CoNi₂InSb (#187), neutral Inᵢ center, 30-atom cell, from the pure elements by r²SCAN -> formation energy E_f 0.15 eV
Hf₄S₃Se₃Te₂ (#1), neutral Te(Se) center (site 2 of 3), 24-atom cell, from the pure elements by SevenNet-0 (machine-learned potential) (remark: doubtful: it includes the strain energy of another functional's geometry) -> formation energy E_f 0.91 eV